DFT results

Si(100)-(2×1), with one H on each dimer atom versus amorphous SiO2 with 4.1 OH per nm², initial uptake of Mo(CO)6 with no inhibitor, precursor at 10 Pa; transition-state theory on ωB97M-V//r²SCAN+rVV10 (no better than guessing on published processes) (remark: r2SCAN+rVV10 missed its lab check on sticking probabilities; first steps on ideal surfaces, not a film's selectivity; one patch of a glass that a learned potential made; the slab has a lower form; this approach missed its lab check on selectivity); log10 of the uptake rate on H-terminated Si over that on SiO2 (150 °C) -6.6; log10 of the uptake rate on H-terminated Si over that on SiO2 (250 °C) -5.1; log10 of the uptake rate on H-terminated Si over that on SiO2 (350 °C) -4.1